Simulation summary

Within r2SCAN + T-matrix and Boltzmann transport, P_N in β-Si3N4 (N site (Wyckoff 6h), charge state -2, off-centre P, phonon scattering by free carriers excluded, 1×10²⁰ defects cm⁻³, averaged over directions) (remark: this method missed its lab check on dopants that give free carriers; the defect's scattering is probably a little low; this method makes the pure crystal's conductivity far too high) is found to have an additional thermal resistivity at 300 K of 7.5 m K/kW.